First-principles data

LiBePO4 [I-4] was studied in G0W0 with the Bethe-Salpeter equation (from r²SCAN), where its energy of the lowest direct exciton by G0W0 and the Bethe-Salpeter equation equals 9.49 eV and its theoretical binding energy of the exciton that the optical gap counts equals 1.49 eV.
Within G0W0 with the Bethe-Salpeter equation (from r²SCAN), Cd1 O6 Sb2 [P-31m] is found to have an energy of the lowest direct exciton by G0W0 and the Bethe-Salpeter equation of 4.13 eV and a theoretical binding energy of the exciton that the optical gap counts of 0.27 eV.